## CO* → C* + O* on O-precovered Mo(110) (10.7 O/nm²), slab cell with a surface area of 1.12 nm²
RPBE//rev-vdW-DF2 results
remark: the layer has a lower arrangement that the search missed; the layer rearranges into a higher form than its reference, and a lower one may exist; any barrier to entering the layer is left out
transition-state energy referenced to the vapor-phase reactant: 0.41 eV

## N₂H₄* dissociation to NH₂NH* and H* on the Ru(0001) surface at a Cp precoverage of 1.9 nm⁻², slab cell with a surface area of 1.59 nm²
optB88-vdW//rev-vdW-DF2 results
remark: the same calculation in rev-vdW-DF2 missed its lab check on clean surfaces' barriers; any barrier to entering the layer is left out
transition-state energy referenced to the vapor-phase reactant: -0.38 eV